At the WC level, Y4AuZn (P4/mmm) shows a formation energy per atom of -0.4 eV per atom.
According to LDA, CuAgB2S2Se2 (C2) (remark: doubtful: it includes the strain energy of another functional's geometry) has a formation energy per atom of -0.2 eV per atom.
According to MS2, RbAgS (P-6m2) has a formation energy per atom of -0.6 eV per atom.
According to PET-OMAD-S+D3(BJ) (machine-learned potential), ordered AlAs0.75Sb0.25 (Pmm2) has a formation energy per atom of -0.3 eV per atom.
According to optB86b-vdW, HfGe3O8 (P2/m) (remark: doubtful: it includes the strain energy of another functional's geometry) has a formation energy per atom of -2.3 eV per atom.
At the PET-MAD-S 1.6 (machine-learned potential) level, LiBaZnF6 (P312) shows a formation energy per atom of -3.0 eV per atom.
According to MACE-MPA-0 (machine-learned potential), Ti2Zn3Ga (Pmm2) has a formation energy per atom of -0.3 eV per atom.
At the BEEF-vdW level, ordered CdSe0.75Te0.25 (Cm) shows a formation energy per atom of -0.6 eV per atom.
At the LDA level, Cd2SnO4 (C2/m) shows a formation energy per atom of -1.6 eV per atom.
According to r2SCAN, InGaPSb (Pmm2) has a formation energy per atom of -0.3 eV per atom.
At the PET-MAD-S 1.6 (machine-learned potential) level, Zr5GeTa2C2 (I4/mmm) shows a formation energy per atom of -0.1 eV per atom.
According to vdW-DF, PtCu (P4mm) has a formation energy per atom of -0.1 eV per atom.
At the r2SCAN level, HfNb3Ti2N6 (P3m1) shows a formation energy per atom of -1.6 eV per atom.
According to HSE06, PbSc2SnO6 (R3) has a formation energy per atom of -2.5 eV per atom.
According to r2SCAN, BaCuO4 (P-1) has a formation energy per atom of -1.3 eV per atom.
According to BEEF-vdW, Zr2SSe2Te (P3m1) has a formation energy per atom of -1.3 eV per atom.
According to WC, Pt3Ag2 (P-3m1) has a formation energy per atom of 0.0 eV per atom.
At the PET-OMat-S (machine-learned potential) level, Rb2CaThSe4 (P2/m) shows a formation energy per atom of -1.7 eV per atom.
According to LDA, TiW5Si4 (P4/mmm) (remark: doubtful: it includes the strain energy of another functional's geometry) has a formation energy per atom of 0.0 eV per atom.
At the SCAN level, Ni2CuSn (I4/mmm) (remark: doubtful: it includes the strain energy of another functional's geometry) shows a formation energy per atom of -0.1 eV per atom.
At the HSE06 level, Zn6Te5Se (Cm) shows a formation energy per atom of -0.6 eV per atom.
At the LDA level, Ga3AlN2P2 (P3m1) (remark: doubtful: it includes the strain energy of another functional's geometry) shows a formation energy per atom of -0.4 eV per atom.
According to rev-vdW-DF2, Ti3TaN (Pm-3m) has a formation energy per atom of -0.8 eV per atom.
According to rSCAN, ordered InP0.75As0.25 (P3m1) has a formation energy per atom of -0.4 eV per atom.